First-principles data

A freestanding sheet of Bi$_2$OS$_2$ was studied in LAK, where its ionization energy equals 5.35 eV. Within r2SCAN, ZnCd5W2N8 (space group P1) is found to have a mean electron effective mass of 0.75 m_e. orthorhombic PtIrSi$_2$(100) (space group #31) (d$_{slab}$ = 5.3 Å) was studied in revPBE, where its density of states within about 0.4 eV of the Fermi level equals 0.423 states/eV per atom. tetragonal Mg$_3$ZnO$_4$(110) (space group #123) (d$_{slab}$ = 4.2 Å) was studied in PBE+D3(BJ), where its electron affinity equals 2.59 eV. Within PBEsol, trigonal Ge$_5$SiC$_2$(11$\bar{2}$0) (space group #156) (d$_{slab}$ = 9.0 Å) is found to have a calculated smallest direct gap of 0.173 eV. tetragonal LaFeGe$_3$(100) (space group #107) (d$_{slab}$ = 4.3 Å) was studied in PBEsol, where its mean distance to the nearest neighbour equals 2.554 Å, its distance between the film's outermost nuclei equals 2.415 Å and its shortest distance between two atoms equals 2.382 Å. Within PBEsol, A-La$_2$O$_3$(0001) (d$_{slab}$ = 18.1 Å) is found to have an electron affinity of 1.61 eV. Experimentally, La2O3 (P-3m1) has an electron affinity of 1.9 eV. Within PBE, rhombohedral TiNbCN(11$\bar{2}$0) (space group #160) (d$_{slab}$ = 6.2 Å) is found to have a surface energy of 2.81 J/m2.